Simulation summary

## gas-phase ligand exchange Ti(N(CH3)2)2Cl2 + SiH2Cl2 → Ti(N(CH3)2)Cl3 + SiH2ClN(CH3)2
PBE0-D3(BJ)//ωB97X-D3(BJ) results
remark: not checked against measurements
ΔH_rxn at 298 K: -27.5 kJ mol⁻¹

## gas-phase ligand exchange AlH(CH3)2 + Al(N(CH3)2)3 → Al(N(CH3)2)(CH3)2 + AlH(N(CH3)2)2
r²SCAN-D4//ωB97X-D3(BJ) results
remark: not checked against measurements
ΔH_rxn at 298 K: -21.5 kJ mol⁻¹

## the gas-phase ligand exchange TaH(CH3O)4 + AlH3 → TaH2(CH3O)3 + AlH2(CH3O)
PW6B95-D3(BJ)//ωB97X-D3(BJ) results
remark: not checked against measurements
ΔH_rxn at 298 K: 11.3 kJ mol⁻¹

## the gas-phase abstraction Zn(C2H5)2 + NH2 → Zn(C2H4)(C2H5) + NH3
ωB97M-V//ωB97X-D3(BJ) results
ΔH_rxn at 298 K: -58.3 kJ mol⁻¹
ΔrG(100 °C, 1 bar): -58.5 kJ mol⁻¹
ΔrG(200 °C, 1 bar): -58.7 kJ mol⁻¹
ΔrG(300 °C, 1 bar): -59.0 kJ mol⁻¹
ΔrG(400 °C, 1 bar): -59.4 kJ mol⁻¹

## homogeneous gas-phase protolytic reaction between SiClI(CH₃)₂ and HI producing SiClI₂CH₃ and CH₄
PW6B95-D3(BJ)//ωB97X-D3(BJ) results
ΔH_rxn at 298 K: -72.6 kJ mol⁻¹

## ligand-exchange pathway from GaH(CH₃)₂ + BH₃ to GaH₂(CH₃) + BH₂CH₃ in the gas phase
PBE0-D3(BJ)//ωB97X-D3(BJ) results
remark: not checked against measurements
ΔH_rxn at 298 K: -26.5 kJ mol⁻¹

## homogeneous gas-phase protolytic reaction between WCl₆ and HBr producing WBrCl₅ and HCl
PBE0-D3(BJ)//ωB97X-D3(BJ) results
remark: the same calculation in ωB97M-V missed its lab check on transition metals' reaction enthalpies
ΔH_rxn at 298 K: -1.1 kJ mol⁻¹

## the gas-phase ligand exchange W(CH3)3Br2 + Al(CH3)3 → W(CH3)4Br + Al(CH3)2Br
PBE0-D3(BJ)//ωB97X-D3(BJ) results
remark: not checked against measurements; strong spin-orbit coupling is left out
ΔH_rxn at 298 K: -7.1 kJ mol⁻¹